Calculated properties

amorphous SiO2 with 4.1 OH per nm², C atom (in C4H12NSi; bonded to 3 H and C; one of 3 alike) of the adsorbed product of the step O-H* + SiH2(NHtBu)2 → O-SiH2(NHtBu)* + tBuNH2, coverage 0.69 per nm² by r²SCAN ΔSCF on r²SCAN+rVV10 geometries (remark: its lab check passed, but had no case like this; one small patch, and a learned potential made the glass; the surface is metastable, as it has a lower form; the product may have lower forms) => C 1s core-level binding energy (CLBE, from the surface's pre-adsorption vacuum level, aligned to one measured peak) 289.99 eV